Calculated properties

With GGA-PBEsol, we obtain for ordered ZnS0.5Te0.5 (I-42d) a volume of 23.2 Å³/atom.